Simulation summary

formula, space group, case, method, "κl,avg (300 K, phonon BTE, r2SCAN) [W/m·K]", minimum over directions of the lattice thermal conductivity κl at 300 K from r2SCAN Boltzmann transport [W/m·K], κL anisotropy (max/min) at 300 K from the r²SCAN phonon BTE, mean relative spectral width of the phonon modes at 300 K from Boltzmann transport theory at the r²SCAN level [%], "Wigner coherence term as a fraction of the total lattice thermal conductivity at 300 K (r2SCAN, Boltzmann transport) [%]", "isotropically averaged lattice contribution to the thermal conductivity for a crystallite size of 20 nm at 300 K (DFT, r2SCAN) [W/m·K]"
MgZnS2, I-42d, "temperature: 300, grain: 20", Boltzmann equation in r²SCAN, 14.79, 14.45, 1.07, 1.03, 1.35, 3.22